DFT results

| compound | case | functional | remark | log10 of the Mo(110)/Si3N4 uptake rate ratio at 150 °C | log10 of the Mo(110)/Si3N4 uptake rate ratio at 250 °C | log10 of the Mo(110)/Si3N4 uptake rate ratio at 350 °C |
|---|---|---|---|---|---|---|
| bare Mo(110) versus amorphous Si3N4 with surface densities of 4.3 nm⁻² NH2 and 4.3 nm⁻² NH | initial uptake of bis(ethylbenzene)molybdenum after the inhibitor (dimethylamino)trimethylsilane (100 Pa; a full layer wherever it stays), precursor supplied at 10 Pa | transition-state theory on r²SCAN+rVV10 (no better than guessing on published processes) | this method missed its lab check on sticking probabilities; first steps on ideal surfaces, not a film's selectivity; one patch of a glass that a learned potential made; the slab has a lower form; this approach missed its lab check on selectivity; uptake on Mo(110) is rough; uptake on Si3N4 is rough | 9.1 | 7.5 | 6.5 |